Computed values

| Crystal | Symmetry | Functional | Result |
|---|---|---|---|
| ilmenite CdSnO3 | R-3 | r2SCAN+rVV10 | theoretical EP at the smallest direct gap 0.00 eV; theoretical blueshift of the optical absorption onset from the electronic band gap 0.55 eV |
| trigonal MnBr3 | P-31m | r2SCAN+rVV10 | mass density 4.53 g/cm³; energy relative to the most stable decomposition products 29 meV atom⁻¹; cohesive energy per atom 2.89 eV/atom; total DOS at the Fermi energy 0.96 per eV per atom |